First-principles data

Y₂CBrCl (Cm), R3m ordering; LDA (remark: doubtful: it includes the strain energy of another functional's geometry); energy per atom referenced to the P1 atomic arrangement: 0.883 meV/atom
Se3S (C2), C2 order with 0% unlike pairs; RPA@r2SCAN; energy per atom referenced to the P1 atomic arrangement: -5.230 meV/atom
SrAg2GeS3Se (P21); GGA-PBEsol; energy per atom referenced to the P1 atomic arrangement: -0.634 meV/atom
NaGaCl₃Br (Cc); HSE (remark: doubtful: it includes the strain energy of another functional's geometry); energy per atom referenced to the P1 atomic arrangement: -2.654 meV/atom
MgGaAlS₃Se (Cc); r²SCAN; energy per atom referenced to the P1 atomic arrangement: 39.20 meV/atom
ordered BaSi₀.₅Ge₀.₅Te₃ (P1̄), P1̄ site ordering, fraction of unlike pairs = 0%; BEEF-vdW (remark: doubtful: it includes the strain energy of another functional's geometry); energy per atom referenced to the P1 atomic arrangement: -0.980 meV/atom